Computed values

formula  case  method  remark  initial-state chemical shift of the O 1s binding energy from its mean in the defect-free film [eV]  ΔE_B(O 1s, initial state) with respect to the same site in the defect-free cell [eV]
InGaZnO4 in a low-density amorphous state at 5.24 g/cm³  O atom (bonded to 2 Ga and 1 Zn; 3.30 Å from the defect) at interstitial H (charge -1; as a hydroxyl; nearest metals In at 2.6 Å, Zn at 2.6 Å, Ga at 3.0 Å, Ga at 3.0 Å and Ga at 3.1 Å)  r2SCAN meta-GGA  not checked against measurements; a learned potential made the glass; metals trap two of the electrons, and in HSE06 such forms are almost never as stable as charge +1; without the cell's charged background, about 0.2 eV higher per unit of positive charge; with the core hole its sign may differ  -0.51  0.10